Calculations on a Sm atom occupying a Mg lattice site in Mg₃Nb₂O₈ (Cmce, no. 64) (crystallographic site 8e, x/a = 0.25, y/b = 0.13, z/c = 0.25) with r²SCAN with HSE06 band edges (remark: further charges may be stable; 4f levels left out) yield a transition level above valence band (+1/0) of 4.82 eV and a transition level below conduction band (+1/0) of 1.30 eV.

With r²SCAN, we obtain for the (100) surface of NaBa2OsO6 (Fm-3m) (ending in NaOsO4 over O) a work function of 4.82 eV.

Calculations on antisite oxygen on the fluorine sublattice (O$_{F}$) in Ba$_2$Y(CO$_3$)$_2$F$_3$ (Pbcn, No. 60) (Wyckoff position 8d at (0.09, 0.15, 0.58)) with r²SCAN with HSE06 band edges (remark: further charges may be stable) yield a zero phonon line (electron capture at charge 0) of 5.26 eV, a relaxation energy (electron capture at charge 0) of 1.45 eV, a mean phonon energy (electron capture at charge 0) of 45 meV, a lower bound on the Huang Rhys factor (electron capture at charge 0) of 31.8, a classical barrier to nonradiative capture (electron capture at charge 0) of 2.51 eV and an emission peak if radiative (electron capture at charge 0) of 3.81 eV.

With r²SCAN, we obtain for the (001) facet of HfTaSn (I4/mmm, No. 139) (terminated by Hf over Sn) a tensile surface stress averaged over directions of -1.9 N/m.

With HSE06, we obtain for the (112) surface of AgCuHgSiS4 (I-4) (ending in S over AgCuHgSi, from the bulk band edges) an ionization potential of 7.17 eV.

With HSE06, we obtain for sulfur-site chlorine (Cl$_{S}$) in SrSbS$_2$F (P$\bar{1}$, No. 2) (2i position, fractional coordinates 0.22, 0.96, 0.19) (remark: further charges may be stable) a transition level above valence band (+1/-1) of 1.98 eV and a transition level below conduction band (+1/-1) of 0.08 eV.

Calculations on the (11-20) surface of La3AgGeS7 (P63) (ending in half a plane of Ag2Ge2S2 over S) with r²SCAN yield a filled surface states above valence top of 0.38 eV and a tensile surface stress averaged over directions of 1.1 N/m.

With r²SCAN+rVV10 with HSE06 band edges, we obtain for tellurium-site antimony (Sb$_{Te}$) in Ta$_6$O$_{13}$(TeO$_3$)$_2$ (P6$_3$/m, No. 176) (at the defect's most favorable μ limit) a formation energy with Fermi level at valence band top (charge +3) of -4.21 eV, a formation energy with Fermi level at valence band top (charge +2) of -1.78 eV, a formation energy with Fermi level at valence band top (charge +1) of -1.07 eV, a formation energy with Fermi level at valence band top (charge 0) of 1.34 eV and a formation energy with Fermi level at valence band top (charge -1) of 3.14 eV.

With HSE06, we obtain for the phosphorus–carbon complex (P$_{Si}$–C$_{Si}$) in elemental silicon (Si) a binding energy (positive if they attract) (Fermi level at the valence band's top) of -0.70 eV, a binding energy (positive if they attract) (Fermi level at mid-gap) of -0.70 eV, a binding energy (positive if they attract) (Fermi level at the conduction band's bottom) of 0.10 eV and a binding energy (positive if they attract) (between neutral defects) of -0.18 eV.

With r²SCAN, we obtain for the (100) surface of Y6Co2Ga (Immm) (ending in Y over Y and Y2Co2Ga) an outer atoms move out from slab middle (Y) of -0.40 Å.

Calculations on the (10$\bar{1}$) facet of Co$_3$Al$_2$Si$_3$ (P$\bar{1}$, No. 2) (terminated by CoAl over Si) with r²SCAN yield a surface energy of 1.34 J/m2.

With r²SCAN, we obtain for the (001) facet of Mg$_2$SnGeP$_4$ (I$\bar{4}$, No. 82) (terminated by a half layer of P over MgGe, from the bulk band edges) an electron affinity of 3.84 eV.

Calculations on the (001) facet of Ca$_3$Ti$_2$O$_7$ (I4/mmm, No. 139) (terminated by CaO over TiO$_2$, from the bulk band edges) with HSE06 yield an ionization potential of 5.35 eV.

Calculations on a configurationally random alloy of Ni$_{0.254}$Pd$_{0.746}$ (Fm$\bar{3}$m, No. 225) with r²SCAN yield a mixing energy of 7.6 meV/atom, an interaction parameter of 0.040 eV per shared site, a net spin moment of 0.49 μB/atom, a density of 11.12 g/cm³ and a volume above Vegard's law of 2.5 %.

With r²SCAN, we obtain for the (10$\bar{1}$4) facet of CaGaGe (P6$_3$/mmc, No. 194) (terminated by Ga over Ge, Ge, Ga and 4 Ca) a work function of 3.85 eV.

Calculations on the (001) facet of K2NiF4-type Ba$_2$ZrS$_4$ (terminated by S over Ba) with r²SCAN+rVV10 yield an outer atoms move out from slab middle (S) of 0.02 Å.

Calculations on Te vacancy in Mg4Te3S (Pmn21) (site 2a at 0 0.16 0.61, in the growth that favours it most) with r²SCAN+rVV10 with HSE06 band edges (remark: further charges may be stable) yield a formation energy with Fermi level at valence band top (charge +2) of -1.80 eV, a formation energy with Fermi level at valence band top (charge +1) of 0.16 eV, a formation energy with Fermi level at valence band top (charge 0) of 1.95 eV, a formation energy with Fermi level at valence band top (charge -1) of 4.90 eV and a formation energy with Fermi level at valence band top (charge -2) of 8.43 eV.

With r²SCAN+rVV10 with HSE06 band edges, we obtain for the magnesium vacancy (V$_{Mg}$) in MgCdSn$_2$As$_4$ (I$\bar{4}$, No. 82) a unpaired electrons (charge +1) of 1, a unpaired electrons (charge 0) of 0.00 and a unpaired electrons (charge -2) of 0.00.

With r²SCAN with HSE06 band edges, we obtain for germanium-site gallium (Ga$_{Ge}$) in Ge(SeO$_3$)$_2$ (Pa$\bar{3}$, No. 205) (at the defect's most favorable μ limit) a formation energy with Fermi level at valence band top (charge +1) of 1.30 eV, a formation energy with Fermi level at valence band top (charge 0) of 1.61 eV and a formation energy with Fermi level at valence band top (charge -1) of 2.78 eV.

With r²SCAN, we obtain for the (01$\bar{1}$2) facet of strontium orthoborate (Sr$_3$(BO$_3$)$_2$) (R$\bar{3}$c, No. 167) (terminated by O over Sr, from the bulk band edges) an electron affinity of 0.06 eV.

With r²SCAN with HSE06 band edges, we obtain for magnesium-site cerium (Ce$_{Mg}$) in Mg$_3$Al$_2$Si$_3$O$_{12}$ (Ia$\bar{3}$d, No. 230) a transition level above valence band (+2/+1) of 3.12 eV, a transition level below conduction band (+2/+1) of 3.94 eV, a transition level above valence band (+1/-1) of 6.50 eV and a transition level below conduction band (+1/-1) of 0.56 eV.

Calculations on the (100) surface of Fe11Si5 (Pm-3m) (ending in 4 Fe over FeSi3) with r²SCAN yield a work function of 4.35 eV.

With HSE06, we obtain for the (100) facet of LaMnN$_2$ (Pmmn, No. 59) (terminated by LaMnN$_2$ over LaMnN$_2$, from the bulk band edges) an ionization potential of 3.30 eV.

With r²SCAN, we obtain for the (011) facet of CaV$_2$O$_6$·4H$_2$O (P$\bar{1}$, No. 2) (terminated by H over H (out of OH), OH$_2$ (out of O$_2$H$_2$), O (out of O$_2$H$_2$), H, O (out of OH), OH and Ca, from the bulk band edges) an ionization potential of 6.09 eV.

With r²SCAN with HSE06 band edges, we obtain for magnesium-site manganese (Mn$_{Mg}$) in MgCdO$_2$ (R$\bar{3}$m, No. 166) a unpaired electrons (charge +2) of 3, a unpaired electrons (charge +1) of 4 and a unpaired electrons (charge 0) of 5.

With r²SCAN, we obtain for the (210) surface of Au2Al (Pnma) (ending in Au4Al2 over Au2Al) a surface energy of 0.80 J/m2.

Calculations on the (010) facet of wurtzite-derived Zn$_2$PN$_3$ (terminated by N over Zn$_2$P) with r²SCAN yield a calculated gap at face of 2.59 eV.

With r²SCAN, we obtain for the (111) surface of C15 HfW2 (Fd-3m) (ending in half a plane of W over Hf) a surface energy of 3.46 J/m2.

Calculations on the (102) facet of Zn$_3$BeSe$_4$ (I$\bar{4}$2m, No. 121) (terminated by Se over Zn$_3$BeSe$_2$, from the bulk band edges) with r²SCAN yield an ionization potential of 6.01 eV.

With r²SCAN+rVV10, we obtain for the (0001) surface of Ba2Pt (R-3m) (ending in Ba over Pt) a cleavage energy of 34.2 meV/Å² and a tensile surface stress averaged over directions of 0.0 N/m.

With HSE06, we obtain for a native fluorine interstitial (F$_{i}$) in barium hexafluoroantimonate (BaSb$_2$F$_{12}$) (P$\bar{1}$, No. 2) a transition level above valence band (+1/0) of 1.83 eV, a transition level below conduction band (+1/0) of 5.55 eV, a transition level above valence band (0/-1) of 2.85 eV and a transition level below conduction band (0/-1) of 4.53 eV.

Calculations on the (111) facet of La$_2$MgO$_4$ (Cmce, No. 64) (terminated by Mg$_2$O$_2$ over O, from the bulk band edges) with r²SCAN yield an electron affinity of 1.67 eV.